Simulation summary

[DFT-r2SCAN] lithium triniobate (Cm), at 8 GPa (remark: without LO-TO splitting): highest Γ-point phonon frequency = 1004 1/cm
[PET-MAD-S 1.6 (machine-learned potential)] Rh₂RuCuHf₈ (I4/mmm): E_form = -0.49 eV atom⁻¹
[WC] SnLi₂MgTe₄ (I4̄), at 1 GPa (remark: without LO-TO splitting): highest Γ-point phonon frequency = 360 1/cm
[DFT-PBEsol] MnNi5 (Cmmm), +2.25% shear strain between [100] and [010]: near-Fermi-level density of states (DOS, window half-width ≈ 0.2 eV) = 1.170 states/eV per atom, spin polarization P close to the Fermi level = -19.03 %, highest spin magnetic moment among all atomic sites = 3.037 μB, strain energy per atom = 2.487 meV per atom, shear stress τ = 3.323 GPa
[DFT-r2SCAN] Rh₃Pt (P4/mmm): room-temperature resistivity = 6.9 μΩ cm
[PET-OMAD-S (machine-learned potential)] InAlN₂ (P4̄m2): V/N = 12.8 Å3/atom
[DFT-PBEsol] YCuInAl4 (P4/mmm): softest optical mode frequency at q = 0 (negative if unstable) = 91.40 1/cm, ρab (phonon-limited, 300 K) = 15.60 μΩ cm, 300 K lattice-scattering resistivity along c = 24.46 μΩ cm, electron-phonon coupling parameter = 0.422, average distance an electron travels between collisions at room temperature = 8.187 nm
[r2SCAN+D3(BJ)-ATM] chalcopyrite zinc tin nitride, at 2.5 GPa: V/N = 13.2 Å3/atom
[DFT-PBEsol] HfZnAg₂Te₄ (I4̄): θD from elastic constants = 134.9 K
[DFT-PBEsol] AuZr (P4/mmm): room-temperature resistivity = 20.5 μΩ cm
[DFT-HSE06] In3AlN4 (R3m): calculated bandgap energy = 1.13 eV
[MACE-MPA-0 (machine-learned potential)] AlGa₂MgCa (I4̄m2): bulk modulus K = 49 GPa
[DFT (LDA)] BeAg2I2Br2 (Fmm2) (remark: doubtful): direction-averaged hole mass mh (harmonic mean) = 0.998 m_0
[PET-OMAD-S (machine-learned potential)] SnBe₂SiP₄ (I4̄): c44 = 65.21 GPa, ν (Hill average) = 0.240, longitudinal sound speed in the polycrystalline material = 6.773 km/s, polycrystalline transverse sound velocity = 3.962 km/s, θD from elastic constants = 499.4 K
[MACE-MPA-0 (machine-learned potential)] CoGeN2 (P63/mmc) (remark: doubtful: it relaxed to a cell whose proportions differ from the given one's by over 8%): softest optical mode frequency at q = 0 (negative if unstable) = 26.67 1/cm
[B1WC] Zn₄Te₃Se (P4̄3m): calculated bandgap energy = 1.90 eV